Calculated properties

1. ZnSn$_2$CuO$_4$ (space group P4mm, tetragonal): r²SCAN+rVV10 cell volume per atom 14 Å³/atom
2. ordered Sc$_{0.75}$Al$_{0.25}$N (space group R$\bar{3}$m, rhombohedral): PBEsol cell volume per atom 10 Å³/atom